Simulation summary

Formula	Case	Method	Remark	Result
low-cristobalite SiO2(101) with 4.9 single silanol groups per square nanometre	reaction O-Cr(acac)2* + H2O → O-Cr(OH)(acac)* + Hacac (co-reactant's ligand exchange; following O-H* + Cr(acac)3 → O-Cr(acac)2* + Hacac; the grafted Cr is bonded to one O and one OH of the surface), 1.63 nm² cell	ωB97M-V//r2SCAN+rVV10	r2SCAN+rVV10 missed its lab check on barriers; a lower path may exist; the path ends above the lowest product, and the step's own rise may be far lower; the saddle may be that of another motion	overall barrier (largest rise from any state to a later one, desorption included) 3.02 eV
inward diffusion of C on Si/Ti-terminated TiSi2 (C54) (131)	axes a < b < c, 1.4 C atoms/nm², from its most stable site up to 2.15 Å deep to that 2.15 to 4.3 Å deep	rev-vdW-DF2	not checked against measurements; a host atom moved far off its site	overall barrier (without zero-point energy) 1.49 eV; zero-point correction to the barrier -0.02 eV; rate prefactor (300 °C) 6.6e+12 s⁻¹